Compound; Space group; Case; Functional; Mean distance to the nearest neighbour [Å]; Distance between the film's outermost nuclei [Å]; Shortest distance between two atoms [Å]
AgCuGeSe3; Cm; (010) surface, 6.2 Å film; PBE; 2.405; 4.806; 2.329